We ran rev-vdW-DF2 on EtNH2 adsorbed on bare Rh(111) (molecular adsorption, coverage 1.01 nm⁻²) (remark: the same calculation in r2SCAN+rVV10 missed its lab check) and found that its binding energy to the surface (negative if bound) is -1.40 eV.
We ran r2SCAN+rVV10//rev-vdW-DF2 on Al(CH3CH(CH2)CH3)2I on Al-terminated Al3Ti(110) (remark: the same calculation in rev-vdW-DF2 missed its lab check; some starts fell apart, so it may be short-lived) and found that its ΔE_ads (negative for stable adsorption) is -1.59 eV and its formation energy w.r.t. Al(s) + CH4(g) + HI(g) + H2(g) is 3.12 eV.
When EtOH adsorbed on Si(111), with one CH3 on each top Si atom (molecular adsorption, coverage 0.87 nm⁻²) is calculated with RPBE-D3//r2SCAN+rVV10 (remark: not checked against measurements), the binding energy to the surface (negative if bound) is -0.22 eV.
We ran RPBE//rev-vdW-DF2 on HCHO adsorbed on the Cu (111) facet (remark: the same calculation in rev-vdW-DF2 missed its lab check) and found that its ΔE_ads (negative for stable adsorption) is 0.42 eV and its energy of formation from CH4(g), H2O(g) and H2(g) is 2.79 eV.
When CrCp2 adsorbed on hydroxylated α-Al2O3(0001), with 15.3 bridging OH per nm² (molecular adsorption, coverage 0.73 nm⁻²) is calculated with HSE06-D3//r2SCAN+rVV10 (remark: not checked against measurements), the binding energy to the surface (negative if bound) is -0.87 eV.
We ran rev-vdW-DF2//r2SCAN+rVV10 on pyridine adsorbed on bare bixbyite In2O3(111) (molecular adsorption, coverage 0.56 nm⁻²) and found that its binding energy to the surface (negative if bound) is -1.15 eV.
When CoCp(CO)2 adsorbed on Ru(0001), with a full layer of H in fcc hollows (coverage 0.99 per nm², intact) is calculated with r2SCAN+rVV10 (remark: not checked against measurements), the binding energy to the surface (negative if bound) is -0.66 eV.
When surface-bound TiCl3 on (210)-oriented TiSi (silicon termination, axial lengths b < c < a) is calculated with RPBE//rev-vdW-DF2 (remark: the same calculation in rev-vdW-DF2 missed its lab check), the ΔE_ads (negative for stable adsorption) is -1.78 eV and the formation energy E_f with respect to solid titanium and gaseous HCl and H2 is -4.61 eV.
When ZnEt2 adsorbed on bare TiN(100) (molecular adsorption, coverage 0.56 nm⁻²) is calculated with rev-vdW-DF2 (remark: the same calculation in r2SCAN+rVV10 missed its lab check), the binding energy to the surface (negative if bound) is -0.93 eV.
When CpH adsorbed on Si-terminated HfSi(210) (axes b < c < a) is calculated with RPBE//rev-vdW-DF2 (remark: the same calculation in rev-vdW-DF2 missed its lab check), the ΔE_ads (negative for stable adsorption) is 0.08 eV and the formation energy w.r.t. CH4(g) + H2(g) is 6.58 eV.
We ran RPBE-D3//r2SCAN+rVV10 on SiHMe3 adsorbed on amorphous SiO2 with 4.1 Si-CH3 per nm² (molecular adsorption, coverage 0.69 nm⁻²) (remark: not checked against measurements; one small patch, and a learned potential made the glass) and found that its binding energy to the surface (negative if bound) is -0.46 eV.
We ran r2SCAN+rVV10 on CF3COOH adsorbed on Mo(110), with half a layer of O in threefold hollows (2×1) (coverage 0.89 per nm², intact) (remark: not checked against measurements; at best metastable, as a reacted form is lower in r2SCAN+rVV10) and found that its binding energy to the surface (negative if bound) is -1.19 eV.